DD-PBE0 on HSE06 geometries predicts that a complex of Al on a lattice site and Co at an interstitial site (Al(Si)–Co(i)) in diamond cubic Si (space group Fd-3m, #227) (charge 0, spin 1, about C3v symmetry, nucleus: Si with 4 Si at 2.34 to 2.39 Å and 1 Co at 2.47 Å, 2.47 Å from the atom with the most spin, mean of 3 alike) has a spin-up minus spin-down electron count in the atom's Voronoi cell of 0.023 electrons.